Computed values

## methylated amorphous SiO2 (a model of SiOCH), with 2.8 Si-CH3 and 1.4 OH per nm², carrying the product of O-H* + Ru(EtCp)(dmpd) → O-Ru(EtCp)* + Hdmpd, reaction Ru(EtCp)* + H2 → RuH* + EtCpH, in-plane cell area 1.45 nm²
rev-vdW-DF2//r²SCAN+rVV10 results
remark: not checked against measurements; a structure isn't fully relaxed; one patch of a glass that a learned potential made; the precursor's own reaction is doubtful; the slab may have a lower form
reaction energy between isolated reactants and isolated products: 3.86 eV

## fragmentation of adsorbed Al(CH3)3 into Al(CH3)2 and CH3 adspecies on Al-terminated Al3Ti(110)
RPBE//rev-vdW-DF2 results
remark: this method puts whole depositions too far uphill
ΔrE for separately adsorbed species: -0.25 eV

## CHC(O)CHC(C)O(ads) → CC(O)CHC(C)O(ads) + H(ads) on the Mo(111) surface
optB88-vdW//rev-vdW-DF2 results
remark: not checked against measurements
ΔrE for separately adsorbed species: 0.19 eV

## scission of CH3O* into CH3* and O* on the (100) face of the δ phase of Ni2Si terminated by Ni (axes b < a < c)
optB88-vdW//rev-vdW-DF2 results
remark: not checked against measurements
ΔrE for separately adsorbed species: -0.28 eV

## amorphous Al2O3 substrate (OH density 7.2/nm²) after the tetrakis(dimethylamino)molybdenum precursor chemisorbs on O-H* and loses one ligand as dimethylamine to leave O-Mo(NMe2)3*, reaction Mo(NMe2)3* + H2 → MoH(NMe2)2* + HNMe2, in-plane cell area 1.11 nm²
HSE06-D3(BJ)//r²SCAN+rVV10 results
remark: not checked against measurements; a structure isn't fully relaxed; one patch of a glass that a learned potential made; the path was followed in a higher electronic state; the precursor's own reaction is doubtful; the slab has a lower form
energy of the adsorbed products relative to the separated reactants: -0.93 eV

## Si4O5N2 (amorphous), reaction Si-N + NH3 → Si-NH2 + H-N of one molecule with one Si-N bond, 3 typical bonds, averaged
PBE0-D3(BJ) on r²SCAN+rVV10 geometries results
remark: the same calculation in r2SCAN+rVV10 missed its lab check on reaction energies; a learned potential made the glass; at some sites the attacked bond doesn't fully break
product-state energy with the free molecule plus empty glass as the zero of energy (negative = more stable): 1.71 eV

## AlN(10-10) surface without adsorbates, reaction In (adatom) + Al (top layer) → In (top layer) + Al (adatom) (an adatom's exchange into the top layer), in-plane supercell area 1.23 nm²
RPBE//r²SCAN+rVV10 results
remark: not checked against measurements
E_rxn: 2.25 eV

## amorphous HfO2 with 6.7 OH/nm², reaction Hf(NEtMe)4 → HfC12H32N4(H)* (in which the surface's O-H bond parts, with what it took from the surface in brackets; Hf(NEtMe)4 = tetrakis(ethylmethylamido)hafnium) at a full inhibitor layer of (dimethylamino)trimethylsilane (bound by SiMe3(NMe2) + H* → SiC3H9* + C2H7N; 2.5 per nm²), in-plane cell area 1.19 nm²
r²SCAN+rVV10 results
remark: not checked against measurements; a product has no bond to the surface, and might desorb; one patch of a glass that a learned potential made
energy of the adsorbed products relative to the separated reactants: -0.58 eV

## bare ruthenium(0001), reaction Hf(MeCp)2Me(OMe) → C14H19HfO* + H* (by C-H scission; Hf(MeCp)2Me(OMe) = methoxo(methyl)bis(methylcyclopentadienyl)hafnium) at a full inhibitor layer of acetic acid (bound by AcOH → C2H3O2* + ½ H2; 7.6 per nm²), less one molecule per cell,, in-plane cell area 1.57 nm²
optB88-vdW//r²SCAN+rVV10 results
remark: not checked against measurements; a product has no bond to the surface, and might desorb
energy of the adsorbed products relative to the separated reactants: 0.41 eV

## reaction between the adsorbates Ti(N(CH3)2)2Cl2 and AlCl3 that leaves Ti(N(CH3)2)2Cl and AlCl4 bound to the aluminum-terminated (110) face of gamma-TiAl
RPBE//rev-vdW-DF2 results
remark: this method puts whole depositions too far uphill
ΔrE for separately adsorbed species: 0.36 eV

## the reaction Ti(NH)F2* → Ti(NH)F* + F* on N/Ti-terminated TiN(100)
optB88-vdW//rev-vdW-DF2 results
remark: this method puts whole depositions too far uphill
ΔrE for separately adsorbed species: 0.81 eV

## Si(100)-(2×1), with one H on each dimer atom, etch step (*Si)2(*SiH)SiCl + HCl(g) → (*Si)(*SiH)SiCl2 + *SiH (HCl breaking the Si-Si back bond), 1.18 nm² cell
rev-vdW-DF2//r²SCAN+rVV10 results
remark: not checked against measurements; other bonds change too
ΔE_rxn (separated reactants → product): -0.11 eV

## reaction Rh(EtCp)(chd)* + O* → Rh(chd)* + cyclo[C(CH2CH3)(O)CHCHCHCH]* on Rh(111), chd: 1,3-cyclohexadiene
RPBE//rev-vdW-DF2 results
remark: this method puts whole depositions too far uphill
ΔrE for separately adsorbed species: -0.86 eV

## Si0.5Ge0.5(100)-(2×1) slab with every dimer atom bonded to a single F, etch step (*Si)SiF3 + *Ge-F → *Si + *Ge + SiF4(g) (SiF4 leaving, with a neighbour's F; once the site has reacted with 2 F2), initial bonded neighbors of one Si at the site: F 1.56 Å, F 1.59 Å, F 1.60 Å, Si 2.34 Å, 1.22 nm² slab cell
HSE06-D3(BJ)//r²SCAN+rVV10 with a ωB97M-V cluster correction results
remark: not checked against measurements; one random arrangement of the alloy
E_rxn to the adsorbed product state: -0.03 eV

## bare tungsten(110), reaction Mo(NMe2)4 → Mo(NMe2)3* + NMe2* (Mo(NMe2)4 = tetrakis(dimethylamido)molybdenum) at a full inhibitor layer of (dimethylamino)trimethylsilane (bound by SiMe3(NMe2) → SiC5H14N* + ½ H2; 2.0 per nm²), in-plane cell area 1.48 nm²
optB88-vdW//r²SCAN+rVV10 results
remark: not checked against measurements; a product has no bond to the surface, and might desorb; the inhibitors move aside, over an unknown barrier
energy of the adsorbed products relative to the separated reactants: 0.44 eV

## formation of SiH2F* and an adsorbed fluorine atom from SiH2F2* on silicon-terminated C49-type TiSi2(021) (Miller indices for a < c < b)
optB88-vdW//rev-vdW-DF2 results
remark: not checked against measurements
ΔrE for separately adsorbed species: -0.60 eV

## clean GaAs(001)-β2(2×4), strained by +3.0% in its plane, reaction 2 As (top layer) → As2(g) + a dimer vacancy (desorption of a group V dimer) at the two atoms of one dimer (bare As and bare As), the dimer is a top one, 2.71 nm² cell
HSE06-D3(BJ)//r²SCAN+rVV10 results
remark: not checked against measurements; for the first to leave a perfect terrace
reaction energy with products at infinite separation: 3.92 eV

## amorphous Si3N4 with 4.3 F and 4.3 NH per nm², etch step (*N)SiF3 + HF(g) → *NH + SiF4(g) (HF breaking the last Si-N back bond; once the site has reacted with 2 HF), at the Si that starts bonded to F at 1.57, F at 1.58, F at 1.58 and N at 1.67 Å, whose 1.67 Å bond breaks, 1.16 nm² cell
r²SCAN+rVV10 results
remark: not checked against measurements; its edge-sharing tetrahedra may be unusually reactive; one patch of a glass that a learned potential made; one site of one small amorphous model; the surface is metastable, as it has a lower form
ΔE_rxn with reactants and products at infinite separation: -0.46 eV
energy of reaction from infinitely separated reactants to surface-bound products prior to desorption: -0.80 eV
desorption energy of the gas-phase product: 0.35 eV

## CH2C(CH2)O(ads) → CH2C(CH)O(ads) + H(ads) on the Pt(111) surface
rev-vdW-DF2 results
remark: not checked against measurements
ΔrE for separately adsorbed species: 0.32 eV

## SiH3OC(CH3)(CHC(CH3)(O))(a) fragmentation to acac(a) + SiH3(a) on (011)-oriented, Si-terminated RhSi (MnP type, axes chosen so that b < a < c), acac: acetylacetonate
rev-vdW-DF2 results
remark: not checked against measurements; a lower, chelated state may have been missed
ΔrE for separately adsorbed species: -0.74 eV

## the reaction AlHF* → AlH* + F* on Ir(111)
r²SCAN+rVV10//rev-vdW-DF2 results
remark: this method puts whole depositions too far uphill; a bond is so stretched that an adsorbate may be little more than its pieces
ΔrE for separately adsorbed species: 2.60 eV

## the reaction AlCpI* → Al(Cp)* + I* on Al/Co-terminated CoAl(110)
r²SCAN+rVV10//rev-vdW-DF2 results
remark: this method puts whole depositions too far uphill; the slab's lower magnetic state isn't used
ΔrE for separately adsorbed species: -0.25 eV

## AlN(10-10) with coadsorbed OH (one on each surface Al) and H (one on each surface N), etch step *Al + *OH + HBr(g) → *Al-Br + H2O(g) (HBr turning OH into H2O), A_cell = 0.93 nm²
rev-vdW-DF2//r²SCAN+rVV10 results
remark: not checked against measurements; the surface is metastable, as it has a lower form
ΔE_rxn with reactants and products at infinite separation: -0.17 eV
energy of reaction from infinitely separated reactants to surface-bound products prior to desorption: -0.63 eV
desorption energy of the gas-phase product: 0.46 eV

## amorphous hydrogenated silicon nitride (SiN:H) with 20 atomic percent hydrogen (simulation cell Si44N62H26), reaction Si-N + H2S → Si-SH + H-N of one molecule with one Si-N bond, one typical site, r(Si–N) = 1.77 Å, CN of attacked Si = 1 H + 3 N, CN of leaving N = 3 Si, θ(Si–N–Si) = 106°, 126° from the reacting bond
PBE0-D3(BJ) on r²SCAN+rVV10 geometries results
remark: the same calculation in r2SCAN+rVV10 missed its lab check on reaction energies; the glass is a bond-switching model; other bonds change too
product-state energy with the free molecule plus empty glass as the zero of energy (negative = more stable): 1.64 eV